First-principles data

We ran HSE06 hybrid DFT on Er2Se3O9 (P-1, #2) (remark: 4f levels left out) and found that its computed minimum direct band gap is 5.50 eV and its computed band gap with SOC is 5.47 eV.